Crystal, Case, Theory, Remark, Result
"O-deficient site (V_O) with 2 H added, close to the a-Al2O3/a-InGa3Zn2O8 interface", "z = 1.2 Å into amorphous Al2O3, with z = 0 at interface 1", HISS, one site in one model; one charge is only metastable; includes a wider rearrangement of the stack; the same calculation in HSE06 missed its lab check, "E_t − E_v (+2/+1), a-InGa3Zn2O8 5.27 eV"
"O-deficient site (V_O) with 2 H added, close to the a-HfO2/a-InGa3Zn2O8 interface", "z = 1.0 Å into amorphous HfO2, with z = 0 at interface 1", TASK, one site in one model; one charge is only metastable; the passivant doesn't stay bonded at the defect; includes a wider rearrangement of the stack; the same calculation in HSE06 missed its lab check, "E_t − E_v (+4/+3), a-InGa3Zn2O8 4.11 eV"